Ru_Al in α-Al2O3 (spin magnetic moments of 1 and 2 μB in charge states -2 and -3, respectively, metastable in charge state -2) was studied in DD-r2SCAN (remark: one charge is never the lowest (negative U); such values missed their lab check), where its emission width at 0 K (hole capture at charge -3) equals 0.63 eV.